1. rock-salt phase of Al0.75Sc0.25N containing 6.25 at.% Zn (cation basis) with a compensating N-site vacancy fraction of 2.08%, unstressed, disorder represented by a single Al33Sc12Zn3N47 quasirandom cell: PBEsol (remark: the same calculation in r2SCAN+rVV10 missed its lab check) energy relative to the wurtzite-type (B4) structure 73.5 meV per formula unit
2. adsorbate-free Ru (0001) facet, C atom (bonded to 2 C and N, and to Ru of the surface; C-C 1.42 to 1.44 Å, C-N 1.42 Å, C-surface Ru 2.35 Å) of intact adsorbed benzotriazole, 0.99 nm⁻² coverage: RPBE ΔSCF on r2SCAN+rVV10 geometries (remark: not checked against measurements) core-level C 1s binding-energy shift (relative to C bonded to N and 2 C in gaseous benzotriazole, 1.36, 1.39 and 1.41 Å from its heavy neighbours, after adding the adsorbate-free surface's work function) -1.29 eV